First-principles data

| compound | case | functional | remark | result |
|---|---|---|---|---|
| normal As-As bond close to the interface between Al2O3 and the As-terminated GaAs(001) surface | 1.5 Å into the GaAs from interface 2, the lower As-terminated (001) face of GaAs against Al2O3, total charge 0, reaction: among the atoms of As-As + H2, a step that breaks As-As, As-H, As-H, O-Al and Al-H and forms As-H, As-H and As-H | RPBE + transition-state theory with a kT/h prefactor | one path at one site in one model; a more direct path may be much lower; more than one step, with one saddle converged; r2SCAN's zero-point terms may not suit the hybrids; not checked against measurements | log10 of the zero-point-energy-corrected forward reaction frequency in Hz (s⁻¹) at 125 °C 2.7; log10 of the zero-point-energy-corrected forward reaction frequency in Hz (s⁻¹) at 400 °C 7.1; base-10 logarithm of the reverse rate constant (s⁻¹) including zero-point energy at 125 °C -0.5; base-10 logarithm of the reverse rate constant (s⁻¹) including zero-point energy at 400 °C 5.2 |
| O-vacancy defect near the interface of an amorphous Hf0.5Zr0.5O2 film on amorphous SiO2 | 0.3 Å into the amorphous Hf0.5Zr0.5O2 from interface 1, total charge +2, reaction: H in the O vacancy + H on a nearby anion → the vacancy + H2 | HISS + transition-state theory with a kT/h prefactor | one path at one site in one model; may include a change elsewhere in the stack; not checked against measurements | log10 of the zero-point-energy-corrected forward reaction frequency in Hz (s⁻¹) at 125 °C -13.5; log10 of the zero-point-energy-corrected forward reaction frequency in Hz (s⁻¹) at 400 °C -2.5; base-10 logarithm of the reverse rate constant (s⁻¹) including zero-point energy at 125 °C -9.4; base-10 logarithm of the reverse rate constant (s⁻¹) including zero-point energy at 400 °C 0.0 |
| regular Al-O bond near the Al2O3/4H-SiC(0001) interface | 1.3 Å into the amorphous Al2O3 from interface 1, the Si face, (0001), of 4H-SiC against Al2O3, total charge 0, reaction: among the atoms of Al-O + HF, a step that breaks O-H and forms O-H | HSE06 + transition-state theory with a kT/h prefactor | one path at one site in one model; a more direct path may be much lower; not checked against measurements | log10 of the zero-point-energy-corrected forward reaction frequency in Hz (s⁻¹) at 125 °C 0.2; log10 of the zero-point-energy-corrected forward reaction frequency in Hz (s⁻¹) at 400 °C 5.6; base-10 logarithm of the reverse rate constant (s⁻¹) including zero-point energy at 125 °C 5.2; base-10 logarithm of the reverse rate constant (s⁻¹) including zero-point energy at 400 °C 8.6 |
| dangling bond on an N atom bonded to two Si, near Si3N4/polar-Al0.25Ga0.75N interfaces | 4.8 Å into the amorphous Si3N4 from interface 2, the N face, (000-1), of Al0.25Ga0.75N against Si3N4, total charge 0, reaction: N-H + H′2 → N-H′ + HH′ | r2SCAN + transition-state theory with a kT/h prefactor | one path at one site in one model; more than one step, with one saddle converged; HSE06 and r2SCAN have different tops; not checked against measurements | log10 of the zero-point-energy-corrected forward reaction frequency in Hz (s⁻¹) at 125 °C -7.2; log10 of the zero-point-energy-corrected forward reaction frequency in Hz (s⁻¹) at 400 °C 1.3; base-10 logarithm of the reverse rate constant (s⁻¹) including zero-point energy at 125 °C -7.2; base-10 logarithm of the reverse rate constant (s⁻¹) including zero-point energy at 400 °C 1.3 |
| single oxygen vacancy near the interface between (100)-oriented orthorhombic Hf0.5Zr0.5O2 and the amorphous Al2O3 beneath it | 0.1 Å into the orthorhombic Hf0.5Zr0.5O2 from interface 2, total charge +1, reaction: H in the O vacancy → the vacancy + H on a nearby anion | HISS + transition-state theory with a kT/h prefactor | one path at one site in one model; the reactants have a lower arrangement; not checked against measurements | log10 of the zero-point-energy-corrected forward reaction frequency in Hz (s⁻¹) at 125 °C -28.4; log10 of the zero-point-energy-corrected forward reaction frequency in Hz (s⁻¹) at 400 °C -11.3 |
| vacant N site near the interface of SiO2 on both polar faces of Al0.25Ga0.75N | 3.9 Å into the Al0.25Ga0.75N from interface 1, the metal face, (0001), of Al0.25Ga0.75N against SiO2, total charge +2, reaction: H in the N vacancy → the vacancy + H on a nearby anion | r2SCAN + transition-state theory with a kT/h prefactor | one path at one site in one model; not checked against measurements | log10 of the zero-point-energy-corrected forward reaction frequency in Hz (s⁻¹) at 125 °C -13.4; log10 of the zero-point-energy-corrected forward reaction frequency in Hz (s⁻¹) at 400 °C -2.4 |
| a Si dangling bond (backed by two O and one Ge) near the interface of SiO2 on Ge(001) | 1.1 Å into the amorphous SiO2 from interface 2, total charge 0, reaction: Si• + HCl → Si-Cl + H | LC-ωPBE + transition-state theory with a kT/h prefactor | one path at one site in one model; not checked against measurements | log10 of the zero-point-energy-corrected forward reaction frequency in Hz (s⁻¹) at 125 °C 10.1; log10 of the zero-point-energy-corrected forward reaction frequency in Hz (s⁻¹) at 400 °C 11.5 |
| a Si dangling bond (backed by two Si and one O) near the interface of SiO2 on Si(001) | 1.2 Å into the Si from interface 1, total charge +1, reaction: Si-H + H on an anion → bare Si + H2 | HSE06 + transition-state theory with a kT/h prefactor | one path at one site in one model; the reactants have a lower arrangement; this method missed its lab check | log10 of the zero-point-energy-corrected forward reaction frequency in Hz (s⁻¹) at 125 °C 3.6; log10 of the zero-point-energy-corrected forward reaction frequency in Hz (s⁻¹) at 400 °C 7.7 |